DFT results

Calculations on the strontium silver phosphide SrAgP (space group P6_3/mmc) with GGA-PBE yield a ρ of 5.29 g/cm3, an E_hull (compound itself excluded from the hull) of -63 meV per atom and a cohesive energy (E_coh) of 3.32 eV atom⁻¹. Calculations on the barium titanium sulfide BaTiS3 (space group Cmc2_1) with r2SCAN+rVV10 yield a net spin moment of 0.0 μB/atom. With r²SCAN, we obtain for K2TlSbO3 (space group Cm) an E_f of -1.4 eV atom⁻¹. With HSE06, we obtain for the copper gold sulfide CuAuS (space group Cmcm) a calculated lowest direct bandgap of 1.22 eV. Calculations on the Ti-Cu-Be compound TiCuBe2 (space group R-3m) with r²SCAN yield an E_f of -0.2 eV atom⁻¹. With r2SCAN+rVV10, we obtain for SbTeI (space group R3m) an electron effective mass of 0.37 m0. With r²SCAN, we obtain for the silver selenide Ag2Se (space group Pbcm) a hole effective mass in the heaviest direction of 1.38 m0, a VB1–VB2 splitting at the VBM of 0.64 eV, a minimum energy separation to the next conduction band for states near the CBM of 0.16 eV, a smallest energy separation to the next band among states near the valence band maximum of 0.00 eV and a mean effective mass m* of the heavier charge carrier of 0.85 m0. As measured, Ag2Se (P212121) has a hole mass of 0.54 m_e. With r²SCAN, we obtain for AgSn5Sb3P (space group R3m) a width of the spectral range with hyperbolic behavior of 0.00 eV, a C* (CIE L*C*h) of 1, a L* colour parameter of 92, an a* of 0.00, a b* value of 0.00 and a lowest plasma energy E_p over electric-field directions of 4.12 eV.